With DFT-HSE06, we obtain for O_i in a-InGaZnO4 (at a site where it rests at charge 0 as a peroxide ion, with O bonded to Ga at 1.91 Å, In at 2.13 Å, and O bonded to In at 2.19 Å, In at 2.33 Å) (remark: a learned potential made the glass; not checked against measurements, and a related check on crystals missed; a single hole may be bound too weakly; one site in one model; includes a lasting rearrangement of the glass) an E_c − ε(−/2−) of 1.32 eV and an ε(−/2−) − E_v of 1.25 eV.